Calculated properties

hcp Ru in P63/mmc, Sc on Ru's site
functional: r2SCAN meta-GGA
remark: the same calculation in PBEsol missed its lab check
Ω<sub>rel</sub>: 4.9 Å3
dE_f/dε for biaxial strain in the (001) plane, tension positive: -101 meV/%
strain derivative of the defect formation energy under uniaxial tension along [100]: -37 meV/%

ordered Hf<sub>0.5</sub>Zr<sub>0.5</sub>O<sub>2</sub> in Pc, aluminum-for-zirconium substitution paired with a nitrogen-for-oxygen substitution (Al<sub>Zr</sub>–N<sub>O</sub>), an ordered alloy, in its lowest form at each charge
functional: HSE06 hybrid DFT
remark: not checked against measurements
relaxation volume in charge state +1 with the Fermi level at the valence band maximum: 1.3 Å3
relaxation volume in charge state +1 with the Fermi level at the conduction band minimum: 3.0 Å3

Mo in Im-3m, Pt on Mo's site
functional: r2SCAN meta-GGA
remark: the same calculation in PBEsol missed its lab check
Ω<sub>rel</sub>: -0.4 Å3
dE_f/dε for biaxial strain in the (110) plane, tension positive: 8 meV/%
strain derivative of the defect formation energy under uniaxial tension along [100]: 4 meV/%

A-La<sub>2</sub>O<sub>3</sub>, tin-for-lanthanum substitution (Sn<sub>La</sub>), in its lowest form at each charge
functional: r2SCAN meta-GGA
remark: not checked against measurements
relaxation volume in charge state -1 with the Fermi level at the valence band maximum: 1.4 Å3
relaxation volume in charge state -1 with the Fermi level at the conduction band minimum: 1.2 Å3
formation energy shift per percent of tensile biaxial (001) strain, q = -1, at E<sub>F</sub> = E<sub>V</sub>: -55 meV/%
dE_f/dε (uniaxial stress ∥ [100], tensile ε > 0, q = -1, E<sub>F</sub> = E<sub>VBM</sub>): -10 meV/%

B2 RuAl, lithium-for-ruthenium substitution (Li<sub>Ru</sub>)
functional: DFT (PBEsol)
remark: not checked against measurements
Ω<sub>rel</sub>: 1.4 Å3
dE_f/dε for biaxial strain in the (001) plane, tension positive: -20 meV/%
strain derivative of the defect formation energy under uniaxial tension along [100]: -7 meV/%

wurtzite GaN, phosphorus-for-nitrogen substitution paired with an interstitial hydrogen atom (P<sub>N</sub>–H<sub>i</sub>), in its lowest form at each charge
functional: HSE06 hybrid DFT
remark: not checked against measurements
relaxation volume in charge state +1 with the Fermi level at the valence band maximum: 20.6 Å3
relaxation volume in charge state +1 with the Fermi level at the conduction band minimum: 26.7 Å3
formation energy shift per percent of tensile biaxial (001) strain, q = +1, at E<sub>F</sub> = E<sub>V</sub>: -376 meV/%
lowest slope of formation energy vs. tensile strain among defect orientations, uniaxial stress along [100], charge +1, Fermi level at the valence band maximum: -131 meV/%
maximum strain derivative of the defect formation energy over orientations, uniaxial tension along [100], charge state +1, Fermi level at the VBM: -126 meV/%

4H-SiC, arsenic-for-silicon substitution paired with an interstitial oxygen atom (As<sub>Si</sub>–O<sub>i</sub>), in its lowest form at each charge
functional: r2SCAN meta-GGA
remark: not checked against measurements
relaxation volume in charge state +1 with the Fermi level at the valence band maximum: 12.3 Å3
relaxation volume in charge state +1 with the Fermi level at the conduction band minimum: 12.7 Å3
formation energy shift per percent of tensile biaxial (001) strain, q = +1, at E<sub>F</sub> = E<sub>V</sub>: -140 meV/%
lowest slope of formation energy vs. tensile strain among defect orientations, uniaxial stress along [100], charge +1, Fermi level at the valence band maximum: -72 meV/%
maximum strain derivative of the defect formation energy over orientations, uniaxial tension along [100], charge state +1, Fermi level at the VBM: -23 meV/%

fcc Ir, substitutional silver paired with the vacancy (Ag<sub>Ir</sub>–V<sub>Ir</sub>), in the lowest form on its migration path
functional: DFT (PBEsol)
remark: this method missed its lab check
Ω<sub>rel</sub>: -3.0 Å3

beta-Si<sub>3</sub>N<sub>4</sub>, interstitial platinum atom (Pt<sub>i</sub>), in its lowest form at each charge
functional: DD-r²SCAN
remark: not checked against measurements
Ω<sub>rel</sub> at q = 0: 3.5 Å3
biaxial strain coefficient of the formation energy, (001) plane, tensile strain positive, charge state q = 0: -71 meV/%
∂E<sub>form</sub>/∂ε for [100] uniaxial loading with free lateral relaxation, tensile strain positive, charge 0: -20 meV/%

Hf1 O2 in Pca2<sub>1</sub>, titanium-for-hafnium substitution paired with a missing oxygen atom (Ti<sub>Hf</sub>–V<sub>O</sub>), in its lowest form at each charge
functional: r2SCAN meta-GGA
remark: not checked against measurements
relaxation volume in charge state +2 with the Fermi level at the valence band maximum: -4.4 Å3
relaxation volume in charge state +2 with the Fermi level at the conduction band minimum: -0.8 Å3
formation energy shift per percent of tensile biaxial (001) strain, q = +2, at E<sub>F</sub> = E<sub>V</sub>: 9 meV/%
dE_f/dε (uniaxial stress ∥ [100], tensile ε > 0, q = +2, E<sub>F</sub> = E<sub>VBM</sub>): -14 meV/%

Al6 Re1 in Cmcm, aluminum self-interstitial (Al<sub>i</sub>)
functional: r2SCAN meta-GGA
remark: a host atom left its site as it relaxed; another form has nearly the same energy
Ω<sub>rel</sub> (supercell size: 224 sites): 8.5 Å3
nearest defect atom–Al distance: 2.46 Å

ZrSi2 in Cmcm, Si vacancy, site of multiplicity 4 and symmetry m2m, lowest such form found
functional: r2SCAN meta-GGA
Ω<sub>rel</sub> (supercell size: 96 sites): -4.5 Å3

Ni1 Si1 in Pnma, ruthenium-for-silicon substitution (Ru<sub>Si</sub>)
functional: r2SCAN meta-GGA
Ω<sub>rel</sub> (supercell size: 192 sites): 1.6 Å3
nearest defect atom–Ni distance: 2.42 Å
distance of the Ru defect atom from the centre of its site: 0.47 Å
Q<sub>Bader</sub>(Ru), defect atom: -0.28 e

α-quartz GeO<sub>2</sub>, interstitial carbon atom (C<sub>i</sub>), in the lowest form on its migration path
functional: HSE06 hybrid DFT
remark: a rival form or path lies close; not checked against measurements
Ω<sub>rel</sub> at q = 0: 18.5 Å3

c-Si, substitutional bismuth (Bi<sub>Si</sub>), in its lowest form at each charge
functional: DD-r²SCAN
Ω<sub>rel</sub> at q = 0: 13.6 Å3
biaxial strain coefficient of the formation energy, (001) plane, tensile strain positive, charge state q = 0: -106 meV/%
∂E<sub>form</sub>/∂ε for [110] uniaxial loading with free lateral relaxation, tensile strain positive, charge 0: -50 meV/%

quartz (SiO<sub>2</sub>) in P3<sub>2</sub>21, zinc-for-silicon substitution (Zn<sub>Si</sub>), in its lowest form at each charge
functional: DD-r²SCAN
remark: depends on the cell's size; not checked against measurements
Ω<sub>rel</sub> at q = 0: 22.1 Å3
biaxial strain coefficient of the formation energy, (001) plane, tensile strain positive, charge state q = 0: -142 meV/%
rate of change of the formation energy with uniaxial-stress tensile strain along [100], q = 0, lowest value over orientations: -126 meV/%
strain sensitivity of the defect formation energy under [100] uniaxial tensile stress, signed maximum over orientations (q = 0): 13 meV/%